DFT results

Formula	Functional	Remark	ΔE_ads at the bottom of the step, from the free atom (negative for exothermic adsorption) [eV]
single Ta adatom at a square-microfacet (A-type) step on the Os(0001) surface	RPBE	the same calculation in r2SCAN+rVV10 missed its lab check on metal adatoms	-8.514
one adsorbed platinum atom at a step with a triangular microfacet (B type) on the (0001) surface of ruthenium	RPBE	the same calculation in r2SCAN+rVV10 missed its lab check on metal adatoms	-5.230
isolated Nb adatom at a close-packed step edge of Mo(110)	r²SCAN+rVV10	this method missed its lab check on metal adatoms; the slab's magnetism may be an artefact	-6.794
a single Au adatom at a B step (with a triangular microfacet) of Hf(0001)	RPBE	the same calculation in r2SCAN+rVV10 missed its lab check on metal adatoms	-4.046
one adsorbed bismuth atom at a step with a triangular microfacet (B type) on the (111) surface of aluminum	RPBE	the same calculation in r2SCAN+rVV10 missed its lab check on metal adatoms	-2.722